Calculated properties

lithium bismuthate in R3c
functional: MACE-MPA-0 (machine-learned potential)
K0: 80 GPa

2H delafossite copper indium oxide, P = 8 GPa
functional: HSE06
calculated minimum direct band gap: 2.765 eV

ScAl3O6 in Cm
functional: PBEsol
remark: doubtful
effective mass of electrons: 1.56 m0

InNa3O2 in Pmmm
functional: SevenNet-l3i5 (machine-learned potential)
formation energy: -0.91 eV per atom

Nb4WC5 in R-3m
functional: PBE
calculated density: 9.215 g/cm^3
mean nearest-neighbour (NN) spacing: 2.219 Å
cell length a: 3.152 Å
lattice parameter c: 38.69 Å
avg. NN distance at the Nb site (6 neighbors): 2.239 Å

CaPbTi2O6 in P4/mmm
functional: PBE
remark: doubtful: the result may have an error that comes from the set-up or the analysis
effective mass of electrons: 0.63 m0

ReO3-type tungstia
functional: PBEsol
K0: 247 GPa
experimental value: WO3 (P21/c): bulk modulus = 27 GPa

GeSi3O8 in P-4, (001)-plane biaxial strain: +1.6%
functional: PBEsol
strain perpendicular to the (001) plane: -0.759 %

TaSbO5 in Pm
functional: PBE
effective mass of electrons: 0.49 m0

Pb2HfSnO6 in P4/mmm, P = 5 GPa
functional: r2SCAN
mean atomic volume: 13.4 Å³/atom

WRuN2 in P63/mmc
functional: r2SCAN
calculated band gap Eg: 0.00 eV

RbW2O6 in Fm-3m, (001)-plane biaxial strain: +1.5%
functional: PBEsol
calculated density: 7.604 g/cm^3
mean nearest-neighbour (NN) spacing: 2.041 Å
smallest first-neighbour distance of oxygen: 1.932 Å
first-shell O bond distance (max.): 1.969 Å
strain perpendicular to the (001) plane: -0.414 %